First-principles data

Compound & Space group & Case & Method & Remark & Debye temperature from elastic constants [K] \\
\hline
Hf3NiP & Cmcm, No. 63 & - & DFT-r2SCAN & - & 302.2 \\
Hf3P4Ti & P2/c, No. 13 & - & MACE-MPA-0 (machine-learned potential) & - & 385.8 \\
GaLaPd4 & Cmmm, No. 65 & - & DFT-r2SCAN & - & 272.7 \\
Al8P5Sb3 & Amm2 & - & PET-OMat-S (machine-learned potential) & - & 388.3 \\
CO8Si3 & C2, No. 5 & - & DFT-PBEsol & - & 462.7 \\
InN6Sc4Y & P3m1, No. 156 & - & DFT-r2SCAN & - & 723.0 \\
BeZn2SeTe2 & P3m1 & - & DFT-r2SCAN & - & 276.6 \\
As4Lu3Zr & Cmmm, No. 65 & - & DFT-PBEsol & - & 322.6 \\
Cl3CsLi2 & P-4m2, No. 115 & - & DFT (LDA) & - & 231.0 \\
FeV5 & Cmmm, No. 65 & - & DFT-PBEsol & - & 406.8 \\
Co3Ni & P4/mmm, No. 123 & - & DFT (LDA) & - & 558.6 \\
K2O4Te & I4/mmm, No. 139 & at the lattice parameters of Rb2TeO4 & DFT-PBEsol & - & 345.9 \\
OsSi2Zr2 & C2/m, No. 12 & - & DFT-r2SCAN & - & 451.9 \\
Cs2F4Mn & I4/mmm, No. 139 & - & HISS & not the ground state & 223.6 \\
Nb4Ti & C2/m, No. 12 & - & DFT-PBEsol & - & 281.1 \\
AlAsIn2P2 & Cm, No. 8 & - & MACE-MPA-0 (machine-learned potential) & - & 304.6 \\
HfO4Zr & Cmmm, No. 65 & - & DFT-r2SCAN & - & 541.7 \\
Ir6MnRu & P4/mmm, No. 123 & - & PET-OMat-S (machine-learned potential) & - & 431.4 \\
CuGa2PSe2 & I-4m2 & - & DFT-PBEsol & - & 317.6 \\
Be3Mg3Se5Te & P3m1, No. 156 & - & DFT-PBEsol & - & 282.7 \\
YTiPt2 & P4/mmm & on the lattice of YHfPt2 & DFT-PBEsol & - & 199.1 \\
La4PSnTe2 & P2/m, No. 10 & - & DFT-r2SCAN & - & 241.6 \\
BrCa4HP2 & R-3m, No. 166 & - & DFT-r2SCAN & - & 324.6 \\
TaV2Ni6Zn3 & Cmmm & - & DFT-HSE06 & - & 442.1 \\